amorphous InGaZn$_4$O$_7$ with an amorphous HfO$_2$ overlayer, In atom (bonded to 5 O at 2.07 to 2.25 Å; 3.3 Å from the defect's centre; 0.6 Å into the amorphous InGaZn4O7 from the interface) at an O vacancy (charge 0; 2.0 Å into the amorphous InGaZn4O7 from the interface) in a stack by HSE06 (remark: one small model of the interface; includes a wider rearrangement of the stack; atoms move off their sites) => intrinsic-atomic-orbital (IAO) charge of In (ground state) 1.10 e